{"formula": "Li2LuYSe4", "sg": "P2/m", "xc": "PET-MAD-S 1.6 (machine-learned potential)", "remark": "without LO-TO splitting", "highest phonon wavenumber at q = 0 (without LO–TO splitting) [cm^-1]": 266}
{"formula": "Au3CuAg2", "sg": "C2/m", "case": "+3% uniaxial strain parallel to [010]", "xc": "PET-MAD-S 1.6 (machine-learned potential)", "average volume per atom [Å3/atom]": 16.7}
{"formula": "ScZrW4", "sg": "F-43m", "case": "-1.5% isotropic strain within the (111) plane", "xc": "PET-OMAD-S (machine-learned potential)", "energy relative to the unstrained structure [meV atom⁻¹]": 8.416, "average in-plane stress (tensile positive) [GPa]": -5.065}
{"formula": "Sc2SiGeO7", "sg": "Cm", "xc": "DFT (r2SCAN)", "total (electronic + ionic) dielectric constant": 10.7}